* C3H3P7S3 in P-1: rVV10 lowest optical-branch frequency at the BZ center (negative for an imaginary mode) 42.74 cm⁻¹
* AuCd2InSe4 in Cm: vdW-DF-C09 atomic volume 27.7 Å³ per atom